First-principles data

According to r2SCAN meta-GGA, monoclinic Nb11VB23H (Cm) has a magnetic moment of 0.00 μB/atom. According to HSE06 hybrid DFT, tetragonal MgIn2GeN4 (I-42m) has a theoretical band gap of 1.94 eV. At the r2SCAN+rVV10 level, the (101) surface of InBF4 (Pnma) (remark: perhaps lowered by a distortion) shows a surface energy of 0.15 J/m2. At the r2SCAN meta-GGA level, a (1 1 1) slab of orthorhombic WRe2Fe2CoP3 (Pnma) shows a surface energy of 2.44 J/m2. According to r2SCAN meta-GGA, orthorhombic SrRhGe3 (Cmmm) has a magnetic moment of 0.00 μB/atom. According to HSE06 hybrid DFT, HgCdTe2 (P42/m) has a theoretical band gap of 1.98 eV. According to r2SCAN+rVV10, β-SbO2 (C2/c) has a magnetic moment of 0.00 μB/atom. At the r2SCAN+rVV10 level, monoclinic Mg2SnGeP4 (Pc) shows a formation energy of -0.39 eV/atom. At the r2SCAN meta-GGA level, orthorhombic ZnGaPS (Pmn2_1) shows a density of 4.12 g/cm³, an energy above competing phases of 27 meV/atom and a cohesive energy of 3.39 eV/atom. At the r2SCAN meta-GGA level, rhombohedral BiMg2AlMo6O24 (R3) shows a shear modulus of 18 GPa and a Young's modulus of 44 GPa. According to r2SCAN meta-GGA, orthorhombic CoOs2Au2Al4 (Cmcm) has a formation energy of -0.44 eV/atom. According to r2SCAN meta-GGA, orthorhombic LiPr2Ni2 (Cmmm) (remark: 4f moments left out; the magnetic order is undecided) has a largest atomic moment of 0.03 μB, a magnetisation of 0.03 T and a size of the spin polarisation at Fermi level of 0.00 %.